First-principles data

1. bare amorphous InGaZnO4, one impact of a neutral 15 eV Ar atom, incident along the normal, aimed at a point 0.1 Å from the highest In atom, on a line that passes 1.69 Å from O at the top and 0.10 Å from In 1.2 Å below the top, slab at 0 K: r²SCAN molecular dynamics (remark: one trajectory, not a mean; a learned potential made the glass) largest depth attained by Ar along the inward normal from the uppermost host atom (negative above it) -0.44 Å, shortest distance reached between the projectile and any indium atom 1.73 Å, shortest distance reached between the projectile and any oxygen atom 2.07 Å, maximum O recoil energy in the slab 1.70 eV, maximum In recoil energy in the slab 5.96 eV, maximum Ga recoil energy in the slab 0.48 eV
2. graphite (0001), one impact of a neutral 80 eV Ar atom, incident along the surface normal, impact point 0.1 Å from the centre of the widest gap among the topmost atoms, path 1.32 Å from one top C and 1.36 Å from another top C, substrate at 0 K: r²SCAN molecular dynamics (remark: one trajectory, not a mean) largest depth attained by Ar along the inward normal from the uppermost host atom (negative above it) 2.50 Å, shortest distance reached between the projectile and any carbon atom 1.59 Å, maximum C recoil energy in the slab 6.55 eV